formula & space group & case & functional & lowest q = 0 optical phonon frequency ν_opt (minus sign if imaginary) [1/cm] \\
\hline
In2PAs & P-4m2 & +0.75% uniaxial strain along [001] & PET-OMat-S (machine-learned potential) & 59.70 \\